DFT results

Formula & System & Method & Remark & Share of the valence band maximum on layer 6 from the bottom [%] & Conduction band minimum relative to the vacuum above (at 0.56 of the way from Γ to K) [eV] & Share of the conduction band minimum on layer 1 from the bottom [%] & Share of the conduction band minimum on layer 2 from the bottom [%] & Share of the conduction band minimum on layer 3 from the bottom [%] & Share of the conduction band minimum on layer 4 from the bottom [%] \\
\hline
6-layer WSe2 slab in AbA CaC AbA BcB AbA BcB registry & stacking sequence read from the bottom up, capital letters denote anions & r2SCAN+rVV10 & not checked against measurements & 5 & -3.872 & 10 & 33 & 29 & 16 \\